Calculated properties

r²SCAN+D3(BJ) gives VSnPtSe6 [Cm] a net moment of 0.15 μB/atom.

DFT-PBEsol gives Rb$_2$CN$_2$ [C2/m, no. 12] a bulk modulus of 29 GPa.

MACE-MPA-0 (machine-learned potential) gives BeZnS$_2$ [P3m1, no. 156] a shear modulus (Hill average) of 39.08 GPa, a Young's modulus (Hill average) of 100.7 GPa, an elastic constant C11 of 128.9 GPa, an elastic constant C12 of 53.55 GPa, an elastic constant C13 of 42.71 GPa and an elastic constant C33 of 183.5 GPa.

DFT-HSE06 gives Zr$_3$N$_2$ [R$\bar{3}$m, no. 166] a volume of 14.4 Å³/atom.

DFT (LDA) predicts that TiNiPd2 [P4/mmm] (at 9 GPa) has a calculated band gap of 0.00 eV.

SCAN predicts that ZrIrSb [F-43m] has a volume of 20.6 Å³/atom.

SOGGA predicts that LiTlCl$_2$ [Cmcm, no. 63] (-3% isotropic strain within the (010) plane) has a mean electronic relative permittivity of 3.819 and a long-wavelength refractive index (mean over directions) of 1.954.

DFT-r2SCAN predicts that Ti$_2$Os [P$\bar{3}$m1, no. 164] has a volume of 15.3 Å³/atom.

DFT-r2SCAN gives Sr$_2$TaNO$_3$ [Cmcm, no. 63] a lattice constant a of 12.50 Å, a lattice constant b of 5.778 Å, a lattice constant c of 5.718 Å, a density of 6.724 g/cm³, a mean distance to the nearest neighbour of 2.140 Å and a shortest distance from Sr to its first shell of neighbours of 2.454 Å.

DFT-PBEsol predicts that KGeSb [R3m, no. 160] has an elastic Debye temperature of 221.0 K.

HSE06+D3(BJ) predicts that MgNb2O2F8 [C2/m] has a bulk modulus of 24 GPa.

DFT-r2SCAN gives Cu$_2$HgPbSSe$_3$ [Cm, no. 8] (at the lattice parameters of Cu$_2$HgGeSSe$_3$) a density of states within about 0.2 eV of the Fermi level of 0.146 states/eV per atom.